Within r²SCAN, a defect pair of a fluorine substitutional on oxygen and the oxygen vacancy in m-HfO2 (global-minimum configuration found for each charge state) (remark: the supercell may bias an open shell's anisotropy; not checked against measurements) is found to have a P_min (q = 0), lowest principal value of the elastic dipole tensor Pij (P > 0 for expansion) of -3.3 eV, a median of the three elastic dipole tensor eigenvalues for the defect with charge 0 (positive when the crystal tends to expand) of -1.5 eV and a P1 in the 0 charge state (elastic dipole principal values ordered P1 ≥ P2 ≥ P3, positive for dilatation of the crystal) of 3.8 eV.